Computed values

initially bare Mo(110), after adsorbing 10.7 Br per nm², 0.84 nm² cell by r2SCAN+rVV10 (remark: from a provisional projection) -> mean ICOHP of the intact back bonds to Mo before the modification (surface Mo bonded to 2 Br of the added atoms) -2.27 eV, mean ICOHP of the intact back bonds to Mo after the modification (surface Mo bonded to 2 Br of the added atoms) -2.07 eV